AlSi₂C₂N (space group P3m1, #156) (temperature: 300, grain: 20) was studied in r2SCAN+rVV10, where its κ_ph ∥ c (300 K, BTE, r2SCAN) equals 181.40 W/(m·K).
Within r2SCAN+U, Ti₃FeCu₃ErO₁₂ (space group R3̄, #148) (remark: 4f moments left out) is found to have a largest local moment of 3.99 μ_B, a saturation magnetisation μ_0M_s of 0.12 T and an E(lowest non-FM order) − E(FM) of -24 meV per magnetic atom.
Al₄CuSc (space group P4/mmm, #123) was studied in r²SCAN, where its density ρ equals 3.82 g cm⁻³, its energy relative to the most stable decomposition products equals 16 meV per atom, its cohesive energy equals 4.11 eV per atom and its N(E_F) equals 0.24 per eV per atom.
SiBC2 (space group F-43m) was studied in r²SCAN, where its average volume per atom equals 15.2 Å³ per atom.
Within r²SCAN, CdNa₂F₄ (space group Fd3̄m, #227) is found to have a modulus of rigidity of 6 GPa and a Young modulus of 17 GPa.
Within r2SCAN+U, VPtO₄ (space group I4₁md, #109) is found to have a formation energy from the elements of -1.63 eV per atom.
Within r2SCAN+rVV10, SnAuTe (space group P2₁3, #198) is found to have a density ρ of 9.50 g cm⁻³, an energy relative to the most stable decomposition products of -7 meV per atom, a cohesive energy of 3.46 eV per atom and a N(E_F) of 0.36 per eV per atom.
Within GGA-PBEsol, the (1 0 1̄) facet of Zr₉S₂ (space group P2₁/c, #14) is found to have an electron work function of 3.47 eV.
Within r2SCAN+rVV10, AlReSi (space group P4/nmm, #129) is found to have a density ρ of 9.94 g cm⁻³ and a cohesive energy of 6.04 eV per atom.
Zn₃CuPd₅ (space group P3̄1m, #162) (spin-orbit: if heavy) was studied in phonons alone in r2SCAN, at 300 K, where its r2SCAN electron-phonon resistivity at 300 K, SOC-corrected where applicable equals 6.29 micro-ohm cm and its r2SCAN electron mean free path at 300 K, including any spin-orbit correction equals 31.9 nm.
In4Te2S (space group P2/m) was studied in r2SCAN+rVV10, where its compression modulus equals 31 GPa.
rock-salt YSb (space group Fm-3m) was studied in r2SCAN+rVV10, where its density ρ equals 5.92 g cm⁻³, its cohesive energy equals 4.97 eV per atom and its N(E_F) equals 0.111 per eV per atom. When YSb (Fm-3m) is measured, the density is 5.97 g/cm³ (298 K) and the cohesive energy is 911 kJ/mol, or 4.72 eV per atom (heats of formation).
Within r²SCAN, ordered CdSe₀.₅S₀.₅ (space group I4̄2d, #122) (temperature: 300, grain: 50) is found to have a lattice thermal conductivity along the most conductive direction at 300 K (BTE, r2SCAN) of 7.63 W/(m·K), an isotope-pure κ_ph at T = 300 K, averaged over directions (BTE, r2SCAN) of 7.75 W/(m·K), a four-phonon scattering fraction for heat-carrying modes at 300 K from the Boltzmann transport equation with r2SCAN of 37.0 %, a Λ_50 at 300 K (phonon BTE, r2SCAN) of 211.4 nm, a r2SCAN-BTE κ_l ∥ a at 300 K of 7.59 W/(m·K) and a κ_lat,b (300 K, BTE, r2SCAN) of 7.59 W/(m·K).
Within r2SCAN+rVV10, the (2 1 1) facet of rubidium germanide (RbGe) (space group P4̄3n, #218) (remark: may be polar) is found to have a γ_surf of 0.38 J/m².
Within r²SCAN, tetragonal barium titanate is found to have a density ρ of 5.97 g cm⁻³, an energy relative to the most stable decomposition products of -38 meV per atom and a cohesive energy of 6.44 eV per atom. In experiments on BaTiO3 (P4mm), the density is 6000 kg/m³, or 6 g/cm³ (tetragonal).
Within GGA-PBEsol, BeZr₃B₅ (space group P6̄2m, #189) is found to have a resistivity of a square wire of width 8 nm at 300 K of 23.1 micro-ohm cm.
Within r²SCAN, the (1 2 0) facet of Al₃BO₆ (space group Pnma, #62) is found to have a γ_surf of 1.93 J/m².
Sr₂AgHg₂As₃O₁₂ (space group I4₁/acd, #142) was studied in r²SCAN, where its density ρ equals 6.49 g cm⁻³, its energy relative to the most stable decomposition products equals 32 meV per atom and its cohesive energy equals 4.07 eV per atom.
(SF3)(BF4) (space group R3m) was studied in HSE, where its computed band-gap energy equals 7.82 eV.
Within HSE, In₂HgS₂ (space group P3̄m1, #164) is found to have a formation energy from the elements of -0.45 eV per atom.
Cr₃VB₈ (space group Pm, #6) was studied in GGA-PBEsol, where its modulus of rigidity equals 246 GPa and its Young modulus equals 576 GPa.
6H-SiC (space group P63mc) was studied in r²SCAN, where its density ρ equals 3.22 g cm⁻³, its energy relative to the most stable decomposition products equals -300 meV per atom and its cohesive energy equals 6.44 eV per atom. Measurements on it find a density of 3.217 g/cm³ (6H, X-ray) and a cohesive energy of 6.34 eV per atom (6H).
La2NiMnO6 (space group P21/c) (gap: own, wavelength: 413, thickness: 200) was studied in r2SCAN+U with independent particles and r2SCAN+U's gap, where absorption reaches 1 per μm (remark: by direct transitions alone, 0.59 eV above the indirect gap), where its E(α = 1 μm⁻¹) equals 2.38 eV.
Within HSE06, on the structure from r2SCAN+U, of the electrons alone, at long wavelengths, MoO₂H (space group Pmn2₁, #31) is found to have a linear birefringence of 0.139 and a refractive index n of 2.244.
Al₄CuLu (space group I4/mmm, #139) was studied in phonons alone in r2SCAN, at 300 K, where its electronic mean free path ℓ at T = 300 K calculated with r²SCAN equals 18.1 nm.
IrBe2 (space group Cmcm) was studied in r2SCAN+rVV10, where its average volume per atom equals 10.0 Å³ per atom.
Within r²SCAN, Al₆As₄O₁₅ (space group C2/c, #15) is found to have an average volume per atom of 12.9 Å³ per atom.
Na2ZnPbSn4 (space group P1) (temperature: 600, bands: hse06, carriers: holes, doping: 19) was studied in strained cells' levels (r2SCAN, without spin-orbit coupling), where its hole deformation potential equals 2.1 eV.
potassium metagallate (KGaO₂) (space group Pbca, #61) was studied in r²SCAN, where its formation energy from the elements equals -2.04 eV per atom.
Within HSE, Cu₁₂Si₃S₈ (space group Fm3̄m, #225) is found to have a computed direct band gap of 1.85 eV, a density ρ of 2.83 g cm⁻³ and an energy relative to the most stable decomposition products of 232 meV per atom.
Zr₃Sc₅LiN₉ (space group Imm2, #44) was studied in r²SCAN, where its average volume per atom equals 11.5 Å³ per atom.
The (1 0 1) facet of Zr₆S (space group F222, #22) was studied in r²SCAN, where its γ_surf equals 1.56 J/m².